First-principles data

1. RuAl (Pm-3m), step along [1-10] on the (110) surface, unreconstructed, one layer high, from the vicinal (2 2 -1) surface with terraces 6.0 Å wide, lowest-energy edge termination in PBEsol at midway chemical potentials, whose least coordinated atom is Al with 7 neighbours, with 0.5 more Al atoms per period than the crystal and its terraces would have: LDA on rescaled PBEsol geometries (remark: such dipoles came out smaller than the few measured ones) step dipole moment per repeat unit (positive when it reduces the work function) 0.121 D
2. α-cristobalite SiO2(101) with 4.9 single silanols per nm², etch step (*O)3SiH + HF(g) → (*O)2SiHF + *OH (HF breaking the Si-O back bond), 1.63 nm² cell: HSE06-D3(BJ)//r²SCAN+rVV10 (remark: r2SCAN+rVV10 missed its lab check on barriers) activation barrier relative to the adsorbed reactants 1.53 eV, barrier height relative to the separated reactants 0.89 eV, reverse barrier height 0.80 eV
3. low-density non-crystalline InGaZnO4 (mass density 5.24 g/cm³), Ga atom (neighbours O at 1.81, 1.82 and 1.82 Å; H at 1.72 Å; nearest metal Ga at 3.22 Å; 1.72 Å from the defect) at an O vacancy holding two H (charge +2; as one H on metal and a hydroxyl; the missing O was bonded to 2 Ga and 2 Zn; nearest metals Ga at 1.8 Å, Ga at 1.9 Å, Zn at 2.6 Å, Zn at 3.4 Å and Zn at 3.6 Å): HSE06 ΔSCF on r²SCAN geometries (remark: not checked against measurements; a learned potential made the glass; includes a lasting rearrangement of the glass; without the cell's charged background, about 0.2 eV higher per unit of positive charge) Ga 2p core-level shift (CLS) from the mean Ga binding energy in the pristine film 0.27 eV
4. bixbyite indium oxide (Ia-3), Ti-for-In substitution (TiIn), ground-state configuration in each charge state: DD-r²SCAN (remark: not checked against measurements) lowest principal value of the force dipole tensor at defect charge q = +1, Fermi level at the top of the valence band (positive when it dilates the crystal) -9.0 eV, elastic dipole P_mid (intermediate eigenvalue, positive for outward expansion of the crystal), charge +1, E_F = VBM -8.4 eV, P_1 in the +1 charge state for E_F = E_v (elastic dipole principal values ordered P_1 ≥ P_2 ≥ P_3, positive for dilatation of the crystal) -8.3 eV
5. CCCHCC(ads) → CHCC(ads) + C2(ads) on Al-terminated theta-CuAl2(001): harmonic transition-state theory on r²SCAN+rVV10//rev-vdW-DF2 (remark: the same calculation in rev-vdW-DF2 missed its lab check on barriers) lg(k_fwd/s⁻¹) at 200 °C 4.4, lg(k_fwd/s⁻¹) at 300 °C 5.7, lg(k_fwd/s⁻¹) at 400 °C 6.7
6. pristine m-HfO2(001), ordered monolayer of the phosphonic acid C8H19O3P (R-PO(OH)2 → RPO3H* + H*, R = octyl, H* on a surface anion), packing density 2.53 molecules/nm², 2 per supercell: BEEF-vdW on rev-vdW-DF2 geometries (remark: this kind of calculation missed its lab check; such changes were mostly too negative; protons moved, so the layer isn't quite the equation's product; includes a rearrangement of the surface) work function shift ΔΦ on coating (vacuum-level step, excluding band bending) -1.99 eV
7. gaseous SeI, name: selenium monoiodide: binary-encounter-Bethe (BEB) theory on Hartree-Fock orbitals with an ωB97M-V threshold (remark: not checked against measurements) electron-impact ionization rate constant (Maxwellian EEDF, T_e = 2 eV) 5.2e-16 m³/s, electron-impact ionization rate constant (Maxwellian EEDF, T_e = 3 eV) 3.6e-15 m³/s, electron-impact ionization rate constant (Maxwellian EEDF, T_e = 5 eV) 2e-14 m³/s, electron-impact ionization rate constant (Maxwellian EEDF, T_e = 10 eV) 8.5e-14 m³/s
8. amorphous In-Ga-Zn oxide (In:Ga:Zn = 3:1:1), O atom (bonded to 2 In and 1 Ga; 2.87 Å from the defect) at an O vacancy holding one H (charge +1; as H on metal; the missing O was bonded to 2 In and 2 Zn; nearest metals Zn at 2.0 Å, In at 2.1 Å, In at 2.4 Å, Zn at 2.6 Å and Zn at 3.1 Å): LAK on r²SCAN geometries (remark: such values missed their lab check; a learned potential made the glass) ¹⁷O NMR quadrupolar coupling parameter C_Q 1.82 MHz
9. an extra In atom in hydrogenated amorphous silicon carbide (SiC:H) with 42% H, mean over cells' lowest sites: DD-PBE0 on r²SCAN geometries (remark: not checked against measurements; the glass is a bond-switching model) trap level E_t − E_v (0/+) 2.33 eV
10. step in which adsorbed TaI5 and adsorbed AlCl2 react to give adsorbed TaI4 and adsorbed AlCl2I on Al-terminated Al3Ta(110): harmonic transition-state theory on rev-vdW-DF2 (remark: this method missed its lab check on barriers; a lower minimum lies just before the saddle) base-10 logarithm of the per-site forward rate constant in s⁻¹ at 200 °C and unit coverages 13.0, base-10 logarithm of the per-site forward rate constant in s⁻¹ at 300 °C and unit coverages 13.1, base-10 logarithm of the per-site forward rate constant in s⁻¹ at 400 °C and unit coverages 13.1
11. H-passivated Si(100)-2×1 surface made up of H–Si–Si–H dimers, band of the wag of CH2 bonded to C and N (mixed with the umbrella of CH3 bonded to C; 3 modes per cell) at the reacting site after the step Si-H* + Hf(NEtMe)4 → Si-Hf(NEtMe)3* + HNEtMe, A_cell = 1.2 nm²: r²SCAN+rVV10 (remark: the product may have lower forms) proportion of the band due to the named motion 62 %
12. freestanding (0001)-oriented film of wurtzite ZnO (P63mc, 2 cation layers thick), 2×2 cell, with 1 × (O²⁻ added on the positive face and O²⁻ taken off on the negative face) per 36 Å² cell, faces named by its polarization as cut: r²SCAN+rVV10 (remark: not checked against measurements; the film left that phase as it relaxed, and what it became depends on the search; the phase may yet survive in DFT) ⟨d_bond⟩ in cation layer 1 from the P+ face 1.899 Å, ⟨d_bond⟩ in cation layer 2 from the P+ face 1.899 Å
13. monoclinic zirconia (P2_1/c), vacancy on the Zr sublattice (VZr), M_tot = 0 μ_B at q = -2, M_tot = 1 μ_B at q = -3, metastable state at q = -3: DD-r²SCAN (remark: one charge is never the lowest (negative U); one vibration describes it poorly; the host also self-traps holes; from an extrapolated curve; such barriers missed their lab check, and real ones can be far lower) Marcus barrier height for hole trapping at the defect with charge -3 0.10 eV
14. the aqueous cleavage of the Si-H bond of Si-H at a corner of a ten-atom cage cut from silicon and capped with H, as on a (111) face (a cluster model of silicon) by HF2⁻, 3 further explicit waters, etchant at 1 mol/L, associative path: PBE0-D3(BJ)/SMD//B3LYP-D4 (remark: this method missed its lab check) ΔG(separated reactants → reactant complex) at 25 °C 30.5 kJ mol⁻¹, G(TS1) − ΣG(isolated reactants) at 25 °C (Si–F bond formation and 2 H transfers) 76.5 kJ mol⁻¹, Gibbs free energy of the intermediate (adduct) relative to the separated reactants at 25 °C 67.8 kJ mol⁻¹, free energy of the Si–H cleavage/H-transfer transition state TS2 at 25 °C relative to the reactants at infinite separation 121.0 kJ mol⁻¹, relative free energy of the product complex (PC) at 25 °C, with the sum of the isolated reactants set to zero 10.2 kJ mol⁻¹
15. an adlayer of CH3O on Si/Ti-terminated C54-TiSi2(131) (axes a < b < c), 1.11 nm² cell: rev-vdW-DF2 (remark: the surface itself rearranges) Φ at 8.1 adsorbates per nm² 3.03 eV, mean net charge per adsorbate from Bader analysis, coverage 8.1 per nm² -0.70 e
16. CHCHCHCHCCH* + O* -> CHCCHCHCCH* + OH* on Mo (111): harmonic transition-state theory on rev-vdW-DF2 (remark: this method missed its lab check on barriers) base-10 logarithm of the per-site forward rate constant in s⁻¹ at 200 °C and unit coverages 0.6, base-10 logarithm of the per-site forward rate constant in s⁻¹ at 300 °C and unit coverages 2.7, base-10 logarithm of the per-site forward rate constant in s⁻¹ at 400 °C and unit coverages 4.3, log10 of the reverse reaction rate per site in s⁻¹ at unit coverages and 300 °C -1.7
17. bare W(110), reaction [C2H3O2]* + HfCpCl3 → Cl* + [C2H3O2]Hf(C5H5)Cl2* (HfCpCl3 = trichloro(cyclopentadienyl)hafnium) at a full inhibitor layer of acetic acid (bound by AcOH → C2H3O2* + ½ H2; 7.4 per nm²), 1.48 nm² cell, gas at 10 Pa: transition-state theory on r²SCAN+rVV10 (remark: not checked against measurements; from a constrained structure, not a true saddle; the final products' energy is unknown; with estimated vibrations) log10 of the site-normalized net reaction rate in s⁻¹ at 150 °C, with competing channels neglected -49.4, log10 of the site-normalized net reaction rate in s⁻¹ at 250 °C, with competing channels neglected -40.3, log10 of the site-normalized net reaction rate in s⁻¹ at 350 °C, with competing channels neglected -34.1
18. CH(CH2CH3)CH2CH2CH2CH2 ring adsorbed on Ru(10-11): rev-vdW-DF2 maximum C-C bond length within the adsorbate 1.55 Å, carbon–hydrogen bond length in the adsorbate 1.14 Å
19. gas-phase electron-impact dissociative ionization e + RuFCl2 → RuFCl⁺ + Cl + 2e: PBE0-D3(BJ)//ωB97X-D3(BJ) (remark: not checked against measurements) minimum energy thermochemically required for the reaction at 0 K 12.47 eV
20. amorphous Ga-Zn oxide (Ga:Zn = 1:1), O atom (bonded to 3 Ga; 2.76 Å from the defect) at an O vacancy holding one H (charge +1; as H on metal; the missing O was bonded to 2 Ga and 1 Zn; nearest metals Zn at 1.9 Å, Ga at 2.1 Å, Ga at 2.2 Å, Ga at 3.2 Å and Zn at 3.2 Å): r2SCAN (remark: not checked against measurements; a learned potential made the glass; without the cell's charged background, about 0.2 eV higher per unit of positive charge; with the core hole its sign may differ) initial-state O 1s core-level shift (CLS) from the mean O binding energy in the defect-free film 0.94 eV, initial-state contribution to the O 1s binding energy shift, referenced to the same atom with no defect present 0.07 eV
21. amorphous In-Ga-Zn oxide (In:Ga:Zn = 1:1:4), metal atom (of those within 4 Å) whose 1s level changes most at interstitial H (charge +1): LAK ΔSCF on r²SCAN geometries (remark: not checked against measurements; a learned potential made the glass; most sites include a lasting rearrangement of the glass) 1σ spread of the In 3d core-level binding-energy shift over 4 sites where that atom is In 0.34 eV
22. gaseous Mo(EtCp)2, name: bis(ethylcyclopentadienyl)molybdenum: binary-encounter-Bethe (BEB) theory on Hartree-Fock orbitals with an ωB97M-V threshold (remark: not checked against measurements; Hartree-Fock's electronic state may differ from DFT's) electron-impact TICS at 8 eV 0.445 Å², electron-impact TICS at 10 eV 1.81 Å², electron-impact TICS at 12 eV 3.88 Å², electron-impact TICS at 15 eV 7.37 Å², electron-impact TICS at 20 eV 15.1 Å², electron-impact TICS at 30 eV 26.5 Å²
23. a-Si3N4 surface bearing 4.3 NH2 groups and 4.3 NH groups per nm², reaction N-H* + AsH3 → N-AsH2* + H2, slab cell with a surface area of 1.16 nm²: rev-vdW-DF2//r²SCAN+rVV10 (remark: not checked against measurements; its edge-sharing tetrahedra may be unusually reactive; one patch of a glass that a learned potential made; the slab has a lower form) ΔE_rxn (separated reactants → adsorbed products) 0.24 eV, E(separated products) − E(separated reactants) 0.35 eV, energy required to desorb the gaseous product 0.10 eV
24. monoclinic β-Ga2O3 (C2/m) with 8.33% of the Ga atoms replaced by La (3.2×10²¹ cm⁻³), periodic neutral impurity centers, 6 O in the first coordination shell, pristine r2SCAN lattice vectors, non-SOC calculation: LAK on r²SCAN geometries (remark: not checked against measurements) number of mobile carriers per dopant in the bands of the host 0.00